[HSE06//r2SCAN+rVV10] one-OH-one-H-per-dimer Ge(100)-(2×1) with all OH on the same side of the row, after 2.3 nm⁻² of the OH is displaced by F, removal of one surface atom as GeF(g), 1.28 nm² cell (remark: not checked against measurements; an upper bound): removal energy (at the easiest site found, with any ligands taken from the surface) = 4.68 eV